Computed values

| crystal | symmetry | functional | bulk modulus B [GPa] |
|---|---|---|---|
| SrCoAsH | P4/nmm | r²SCAN | 63 |
| Nb3W5 | R3m | r²SCAN | 264 |
| CaCu3Ru4O12 | Im-3 | r²SCAN | 238 |
| SnVO4 | P-1 | r²SCAN+U | 212 |
| Pd3Te8 | R-3 | r²SCAN+rVV10 | 71 |
| SrAuO2 | C2/m | r²SCAN | 92 |
| Tc6Co5Ga | Pmma | r²SCAN | 232 |
| Cu2RhO5 | C2/c | r²SCAN | 180 |